Computed values

| formula | space group | case | method | hydrolysis energy (forming H2S) [eV per H₂O] |
|---|---|---|---|---|
| Fe2MgAg2S5 | Cmc21 | anion: S | r²SCAN | -0.65 |
| LuLaS3 | Cmcm | - | r²SCAN | -0.51 |
| Co2Cs3S5 | C2/m | anion: S | r²SCAN | -0.52 |
| Al2Fe3Ag5S10 | Pm | anion: S | r²SCAN | -1.06 |
| SiTeS | R-3 | anion: S | r²SCAN | -1.53 |
| NaLuS2 | R-3m | anion: S, start: crystal | r²SCAN | -0.33 |